DFT results

r2SCAN predicts that LaInS3 in Pnma has a density-of-states mass of conduction electrons of 1.0 mₑ, a conduction band effective density of states Nc at 300 K of 2.7e+19 cm⁻³, an energy separation to the next conduction band of 0.00 eV, a valence-band hole effective mass of 1.3 mₑ, a hole density-of-states effective mass of 3.5 mₑ and an effective density of states in the valence band at 300 K of 1.6e+20 cm⁻³.
r2SCAN+rVV10 predicts that monoclinic Cs3 Dy1 Pm2 Se6 in C2/m has a density-of-states mass of conduction electrons of 1.2 mₑ, a conduction band effective density of states Nc at 300 K of 3.3e+19 cm⁻³, an energy separation to the next conduction band of 0.48 eV, a valence-band hole effective mass of 0.80 mₑ, a hole density-of-states effective mass of 1.5 mₑ and an effective density of states in the valence band at 300 K of 4.5e+19 cm⁻³.